Computed values

Q: What does PBEsol give for C_i at the asymmetric 104° (2 -3 5)/(-1 0 -1) GB in NiSi (MnP type) (site no. 47 of 147 in order of increasing energy from a machine-learning potential, 0.79 solutes per nm²) (remark: not checked against measurements; the solute changed the boundary's structure; may depend on the cell's size)?
A: The segregation energy from its most stable site in bulk NiSi (negative if bound) is -0.39 eV.